First-principles data

When K2SnBr4 (C2/m) is calculated with r2SCAN (remark: without LO-TO splitting), the highest-frequency Γ mode without LO–TO splitting is 137 1/cm.

When Rh9NbTa2 (P-3m1, trigonal) is calculated with PET-OMat-S (machine-learned potential), the arithmetic mean of the Voigt and Reuss shear moduli is 144.9 GPa, the Young's modulus (Voigt–Reuss–Hill average) is 364.1 GPa, the elastic constant C11 is 466.3 GPa, the elastic constant C12 is 154.2 GPa, the elastic constant C13 is 127.3 GPa and the elastic constant C33 is 493.6 GPa.

We ran r2SCAN+D3(BJ) on KOsF6 (R-3m) and found that its reciprocal of the direction-averaged inverse hole effective mass is 5.638 m₀ and its largest single-site spin moment (m_max) is 1.670 Bohr magnetons.

When Sr3AlIn2 (P4/mmm) is calculated with r2SCAN (remark: doubtful), the average DOS within approximately ±0.2 eV of the Fermi level is 0.536 states/eV per atom.

When Bi2Au3Rb2Cs (R-3m, rhombohedral) is calculated with MS0, the reciprocal of the direction-averaged inverse hole effective mass is 0.391 m₀.

We ran rigid-ion Morse (force field) on SnZnMgO4 (Imma, orthorhombic) and found that its arithmetic mean of the Voigt and Reuss shear moduli is 69.41 GPa, its Young's modulus (Voigt–Reuss–Hill average) is 180.7 GPa, its Poisson's ratio ν_H in the Hill approximation is 0.301, its longitudinal sound speed in the polycrystalline material is 6.581 km s⁻¹, its polycrystalline shear wave velocity is 3.509 km s⁻¹ and its Debye characteristic temperature from elastic data is 517.6 K.

We ran PBEsol on K2BaMo2O8 (R-3m) (+2% uniaxial strain along [1-100], other dimensions held) and found that its E_strain is 1.026 meV/atom and its axial stress under uniaxial loading (tensile positive) is 0.954 GPa.

We ran r2SCAN on Ag2Ca2SeTeF2 (P4mm, tetragonal) (on the lattice of Sr2Ag2SeTeF2) (remark: without LO-TO splitting) and found that its highest-frequency Γ mode without LO–TO splitting is 263 1/cm.

We ran N12 on AuSrP (P63/mmc, hexagonal) and found that its volume is 22.3 Å3/atom.

When NbZrGe2Sb2 (P4mm, tetragonal) is calculated with r2SCAN+SOC, the volume is 20.1 Å3/atom.

When W4NbSc (F-43m, cubic) is calculated with HSE06 (remark: doubtful: it includes the strain energy of another functional's geometry), the enthalpy of formation is 0.01 eV/atom.

When GaCu2Sr (C2/m, monoclinic) is calculated with r2SCAN, the enthalpy of formation is -0.28 eV/atom.